Simulation summary

- InO6Y3(11-23) surface [R-3]: DFT (r2SCAN) surface energy 1.34 J/m^2
- CuGa2Ti(2 1 1) surface [P4/mmm]: DFT (r2SCAN) surface energy 1.77 J/m^2
- Hg2Te5Tl5(2 0 -3) surface [C2/m]: r2SCAN+rVV10 surface energy 0.30 J/m^2
- OsIr3 [Pm-3m], (111) surface: DFT (r2SCAN) surface energy 2.59 J/m^2
- S4N2 [P42nm], (111) surface: DFT (r2SCAN) surface energy 0.06 J/m^2
- Ge3Pt2(3 1 0) surface [Pnma]: DFT (r2SCAN) surface energy 1.12 J/m^2
- SrPd4Si2 [P42/mnm], (221) surface: DFT (r2SCAN) surface energy 1.16 J/m^2
- N4Ta2Tm(1 3 0) surface [Cmcm]: DFT (r2SCAN) surface energy 1.56 J/m^2
- B3Cr5(1 1 2) surface [I4/mcm], spin polarisation off: DFT (r2SCAN) surface energy 3.55 J/m^2
- O6SbScZn2(10-14) surface [R3]: DFT (r2SCAN) surface energy 1.42 J/m^2
- ordered Hf0.5Zr1.5C(0001) surface [R-3m]: DFT (r2SCAN) surface energy 2.33 J/m^2
- CMo2Si2Th(1 0 0) surface [P4/mmm]: DFT (r2SCAN) surface energy 2.07 J/m^2
- NiSc(1 1 0) surface [Pm-3m], spin polarisation off: DFT (r2SCAN) surface energy 1.45 J/m^2
- As2Ba2Mg(1 1 0) surface [Ibam]: r2SCAN+rVV10 surface energy 0.70 J/m^2
- W2Zr(2 1 0) surface [Fd-3m]: DFT (r2SCAN) surface energy 3.28 J/m^2
- Al6Sr5(0001) surface [P-6m2]: DFT (r2SCAN) surface energy 0.60 J/m^2
- CuS8Sc5(3 1 0) surface [F-43m]: DFT (r2SCAN) surface energy 0.66 J/m^2
- Ag2SiTe4Zn(1 0 1) surface [I-4]: DFT (r2SCAN) surface energy 0.28 J/m^2
- bismuth nickel manganese oxide(0 0 1) surface [P2_1/c]: DFT (r2SCAN) (remark: may be polar) surface energy 1.13 J/m^2
- Cu2Sc3Zr(0 0 1) surface [P4/mmm]: DFT (r2SCAN) surface energy 1.50 J/m^2
- RhTc8(2 1 1) surface [I4/mmm]: DFT (r2SCAN) surface energy 2.70 J/m^2
- Al2S2Te(1 1 4) surface [I4_1md]: r2SCAN+rVV10 (remark: perhaps lowered by a distortion) surface energy 0.84 J/m^2
- NScTi2(0 2 1) surface [Cmmm]: DFT (r2SCAN) surface energy 1.93 J/m^2
- La6Rh3Pd [R3], (10-11) surface: DFT (r2SCAN) surface energy 0.80 J/m^2
- B4Ga8O18(0 1 0) surface [Cm]: DFT (r2SCAN) surface energy 1.30 J/m^2
- ordered Cd0.2Zn0.8O(5 1 0) surface [Cmc2_1]: DFT (r2SCAN) surface energy 1.06 J/m^2
- Ba2O13Tm2Zn8(0 0 1) surface [Cm]: DFT (r2SCAN) (remark: may be polar) surface energy 0.82 J/m^2
- YRh2Si [P63/mmc], (10-12) surface: DFT (r2SCAN) surface energy 1.83 J/m^2
- Al5Co2Ho3(3 1 0) surface [P4/mbm]: DFT (r2SCAN) surface energy 1.58 J/m^2
- Ba2S3 [I41md], (101) surface: r2SCAN+rVV10 (remark: may be polar) surface energy 0.67 J/m^2
- trinickel silicide(1 1 1) surface [Pm-3n], spin polarisation off: DFT (r2SCAN) surface energy 1.54 J/m^2
- Co4Fe5(1 0 9) surface [I4/mmm]: DFT (r2SCAN) surface energy 2.67 J/m^2